Computed values

Compound & Space group & Case & Method & Remark & Result \\
\hline
gaseous GeH3(OtBu) & - & name: (tert-butoxy)germane & CCSD(T)//ωB97X-D3(BJ) & not checked against measurements; the ion is at best metastable & adiabatic electron affinity -0.73 eV; anion VDE 1.12 eV \\
initially bare 4H-SiC(11-20), after adsorbing 3.7 O per nm² & - & reaction 1/2 O2(g) → O(surface), 1.07 nm² cell & HSE06//r²SCAN+rVV10 & r2SCAN+rVV10 missed its lab check on metals; a lower structure may exist; a rebuilt layer, which a real surface needn't reach & mean reaction energy between zero coverage and this coverage -3.91 eV; incremental reaction energy, averaged from 0.9 per nm² up to this coverage -4.35 eV \\
InAs (F-43m) with Mn on 3.12% of the In sites (5.6×10²⁰ cm⁻³) & - & periodic array of neutral dopants, at the undoped r2SCAN+rVV10 lattice, no spin-orbit coupling & TASK on r²SCAN geometries & not checked against measurements & hole–dopant coupling strength (RMS matrix element × cell volume, Δk = 0.52 Å⁻¹, 0.24 eV from the VBM) 83 eV Å³ \\
diffusion of the pair of substitutional Ti and a vacancy on Rh sites in bulk CsCl-type RhAl & - & - & RPBE & not checked against measurements; not relaxed in its magnetic state & activation barrier for migration 3.41 eV \\
clean Ir(111) surface & - & C atom (in C2H5Ga; bonded to 2 H, C and Ga) of reacted GaEt3 (split into C2H5Ga (on Ir) and 2 × C2H5 (on Ir)), surface coverage 0.98 nm⁻² & r²SCAN ΔSCF on r²SCAN+rVV10 geometries & its lab check passed, but had no case like this; other products may be lower & E$_B$(C 1s) (E$_F$ = 0, calibrated to one experimental line) 283.65 eV \\
CO$_2$ + bare wurtzite ZnO(10-10) system & - & coverage 0.75 × 10¹⁴ cm⁻², molecular state & r²SCAN+rVV10 & - & surface deformation energy 1.58 eV; distortion energy of the adsorbate, E$_{dist}$,ads 2.50 eV; ΔE$_{int}$ of the deformed adsorbate and slab -5.36 eV; nonlocal dispersion contribution to the adsorption energy -0.20 eV; ΔZPVE upon adsorption 0.06 eV; highest-frequency harmonic mode of the adsorbate 1636 cm-1 \\
W at the Rh(111)/bcc Ta(110) coincidence interface & - & 1 solute per 0.75 nm², 6:5 surface unit cell match, twist angle 19.5°, Ta strain -0.4% and -2.4% & RPBE & the same calculation in r2SCAN missed its lab check; an idealized interface, with no sites tried inside the Ta; the conductor would break within itself first & Δ(2γ_int) per solute atom in the Rice-Wang model, solute on the Ta fracture surface (negative = embrittling) 2.69 eV \\
amorphous Ga-Zn oxide (Ga:Zn = 5:1) & - & O atom (bonded to 3 Ga; 2.23 Å from the defect) at an O vacancy holding one H (charge +1; as H on metal; the missing O was bonded to 3 Ga; nearest metals Ga at 1.9 Å, Ga at 2.0 Å, Ga at 2.3 Å, Ga at 3.4 Å and Ga at 3.4 Å) & HSE06 on r²SCAN geometries & such values missed their lab check; a learned potential made the glass & nuclear quadrupole coupling constant C_Q of ¹⁷O 5.22 MHz \\
amorphous oxide with a metal composition of In:Ga:Zn = 1:3:6 & - & H atom (of a hydroxyl; nearest O at 0.979 and 1.97 Å; its O has Zn at 1.96 Å (which has 4 O), Zn at 2.00 Å (4 O), Zn at 2.21 Å (4 O)) at interstitial H (charge +1; as a hydroxyl; nearest metals Zn at 2.4 Å, Zn at 2.4 Å, Zn at 2.6 Å, Ga at 2.8 Å and Zn at 2.8 Å) & r²SCAN & such values missed their lab check, which had only other elements; a learned potential made the glass; includes a lasting rearrangement of the glass & nuclear quadrupole coupling constant C_Q of ²H 0.256 MHz; EFG asymmetry parameter η 0.05 \\
amorphous In-Zn oxide (In:Zn = 1:3) & - & O atom (bonded to 4 Zn; 2.79 Å from the defect) at an O vacancy holding one H (charge +1; as H on metal; the missing O was bonded to 1 In and 3 Zn; nearest metals Zn at 1.8 Å, In at 2.1 Å, Zn at 2.5 Å, Zn at 2.6 Å and Zn at 2.9 Å) & r²SCAN & such values missed their lab check; a learned potential made the glass & nuclear quadrupole coupling constant C_Q of ¹⁷O 2.93 MHz; EFG asymmetry parameter η 0.22 \\
Al(CH$_3$)F$_2$(ads) → Al(CH$_3$)F(ads) + F(ads) on Al-terminated NiAl(100) & - & - & harmonic transition-state theory on optB88-vdW//rev-vdW-DF2 & the same calculation in rev-vdW-DF2 missed its lab check on barriers & lg(k$_{fwd}$/s⁻¹) at 200 °C 8.9; lg(k$_{fwd}$/s⁻¹) at 300 °C 9.7; lg(k$_{fwd}$/s⁻¹) at 400 °C 10.2; log10 of the reverse rate constant in s⁻¹ at 300 °C, per site at unit coverages 9.8; log10 of the reactive sticking coefficient at 300 °C 0.0 \\
layered hexagonal phase of AlN containing indium at 4.17% and lanthanum at 4.17% of the cation sites, constrained to stay flat & - & stress-free, Al$_{44}$In$_2$La$_2$N$_{48}$ SQS supercell, one configuration & PBEsol & not checked against measurements & total energy relative to the wurtzite structure 232.9 meV per formula unit \\
amorphous Ga-Zn oxide (Ga:Zn = 2:1) & - & O atom (neighbours Ga at 1.87 Å (which has 4 O), Ga at 1.89 Å (4 O), Ga at 1.92 Å (3 O); 3.18 Å from the defect) at an O vacancy holding one H (charge 0; as H on metal; the missing O was bonded to 2 Ga and 1 Zn; nearest metals Ga at 1.8 Å, Ga at 2.0 Å, Zn at 2.4 Å, Ga at 3.6 Å and Ga at 3.6 Å) & r²SCAN & a learned potential made the glass; it may ionize in a larger cell; this form is never the stable one in HSE06 & s contribution to the local spin moment in the PAW sphere 0.010 electrons; n$_p$↑ − n$_p$↓ within the atomic PAW sphere 0.034 electrons \\
bilayer of ZrSSe (Se-Zr-S from the bottom) on ZrS$_2$ in AbC BaC stacking & - & sites labeled bottom to top, uppercase for anions and lowercase for cations, strained to the same lattice parameter & HSE06 on r²SCAN+rVV10 geometries & not checked against measurements & calculated energy gap 1.3 eV \\
amorphous InGaZn$_4$O$_7$ capped with amorphous Al$_2$O$_3$ & - & O atom (bonded to 3 Al at 1.73 to 1.82 Å; 3.3 Å from the defect's centre; 4.1 Å into the amorphous Al2O3 from the interface) at an O vacancy with 2 N in place of 2 O beside it (charge +5; spin moment 1 μB; 0.9 Å into the amorphous Al2O3 from the interface) in a stack & r²SCAN ΔSCF on HSE06 geometries & atoms' shifts narrowly missed their lab check; one small model of the interface; the mean of any spin-split line; includes a wider rearrangement of the stack; atoms move off their sites & change in the same atom's O 1s binding energy on introducing the defect 2.53 eV \\
dimerized Si(100) (2×1) fully covered by OH/H pairs, one per dimer, with the OH groups in line along one side of the row & - & Al atom (bonded to 3 N, and to O of the surface) of intact adsorbed Al(NMe2)3, surface coverage 0.85 nm⁻² & r²SCAN ΔSCF on r²SCAN+rVV10 geometries & its lab check passed, but had no case like this; the surface is metastable, as it has a lower form; its calibration, in a metal, may not carry over; at best metastable, as a reacted form is lower & Al 2p3/2 binding energy (referenced to the vacuum level of the adsorbate-free surface, calibrated to one measured line) 77.48 eV \\
B-Nb2O5 & C2/c & La on Nb's site & HSE06 & less sure for a partly filled d or f shell; a charge may not be stable; the host's gap is unsure & (+2/+1) double donor level above the valence band 1.39 eV; (+2/+1) double donor level below the conduction band 2.69 eV; (+1/0) donor level above the valence band 1.45 eV; (+1/0) donor level below the conduction band 2.63 eV \\
antipolar orthorhombic Pbca HfO$_2$ with an yttrium cation fraction of 12.5% and a compensating oxygen-vacancy concentration of 3.12% of O sites & - & in-plane lattice fixed to the polar phase's (001) plane at 0% biaxial strain, most stable orientation of this phase, one Hf$_{28}$Y$_4$O$_{62}$ special quasirandom structure & PBEsol & not checked against measurements & film energy relative to the polar orthorhombic phase (Pca2_1) film -2.3 meV per formula unit \\
amorphous indium gallium oxide with an atomic In:Ga ratio of 1:5 & - & In atom (bonded to 6 O; to 5 O without the defect; 2.49 Å from the defect) at an O vacancy (charge +2; the missing O was bonded to 1 In and 2 Ga; nearest metals Ga at 2.1 Å, Ga at 2.4 Å, In at 2.5 Å, Ga at 3.6 Å and Ga at 3.6 Å) & HSE06 on r²SCAN geometries & such values missed their lab check, which had only other elements; a learned potential made the glass; includes a lasting rearrangement of the glass & ¹¹⁵In nuclear quadrupole coupling constant (C_Q) -291 MHz \\
clean Ti(0001) surface & - & C atom (in C5H7O; bonded to 2 C and O, and to 2 Ti of the surface) of reacted acetylacetone (enol) (split into C5H7O (on Ti), O (on Ti) and H (on Ti)), surface coverage 0.84 nm⁻² & r²SCAN ΔSCF on r²SCAN+rVV10 geometries & not checked against measurements; other products may be lower & core-level C 1s binding-energy shift (relative to C bonded to O and 2 C in gaseous Hacac, 1.31, 1.38 and 1.49 Å from its heavy neighbours, after adding the adsorbate-free surface's work function) -2.82 eV; initial-state part of the C 1s shift (relative to C bonded to O and 2 C in gaseous Hacac, 1.31, 1.38 and 1.49 Å from its heavy neighbours, after adding the adsorbate-free surface's work function) 0.33 eV; final-state (screening) part of the C 1s shift (relative to C bonded to O and 2 C in gaseous Hacac, 1.31, 1.38 and 1.49 Å from its heavy neighbours, after adding the adsorbate-free surface's work function) -3.15 eV \\
bond-breaking step (CH₃)₂NNH₂* → N(CH₃)₂* + NH₂* on Mo(110) with a pre-adsorbed (Cp) layer of 2.3 nm⁻² & - & supercell area of 1.75 nm² & optB88-vdW//rev-vdW-DF2 & the same calculation in rev-vdW-DF2 missed its lab check on clean surfaces' barriers; any barrier to entering the layer is left out & apparent activation energy relative to the gas-phase reactant -1.03 eV \\
MoSi2 & I4/mmm & Cl migration by the interstitial mechanism, on the way Cl takes a site of Si and pushes that atom out, in the fastest direction, within the (001) plane & PBEsol + harmonic transition-state theory on rescaled r²SCAN geometries and vibrations & not checked against measurements; one saddle of the network is mostly a move of host atoms, with an assumed prefactor; most of the impurity would be trapped at vacancies, so a measured diffusivity would be lower & common logarithm of the diffusion constant in m² s⁻¹ at 100 °C -26.4; common logarithm of the diffusion constant in m² s⁻¹ at 400 °C -17.4; common logarithm of the diffusion constant in m² s⁻¹ at 800 °C -13.1; apparent activation energy of the diffusion coefficient at 400 °C 1.51 eV; log₁₀ of the diffusivity prefactor in m²/s at 400 °C -6.1 \\
amorphous gallium zinc oxide with an atomic Ga:Zn ratio of 1:2 & - & O atom (bonded to 3 Ga; 3.10 Å from the defect) at interstitial H (charge +1; as a hydroxyl; nearest metals Zn at 2.3 Å, Zn at 2.5 Å, Ga at 2.6 Å, Zn at 2.8 Å and Ga at 2.9 Å) & HSE06 on r²SCAN geometries & such values missed their lab check; a learned potential made the glass; includes a lasting rearrangement of the glass & nuclear quadrupole coupling constant C_Q of ¹⁷O -3.90 MHz \\
bixbyite yttria & - & Zn-on-Y substitution (ZnY), charge +1, spin 1, on the Y site with 6 O at a mean 2.28 Å, about C2 symmetry, nucleus: O with 4 Y at 2.24 to 2.38 Å, 2.8 Å from the atom with the most spin, mean of 2 alike & HSE06 & a lower, rearranged state exists; the sign means little, as η is near 1 & ¹⁷O nuclear quadrupole coupling e²Qq/h -1.13 MHz; EFG asymmetry parameter η 0.99 \\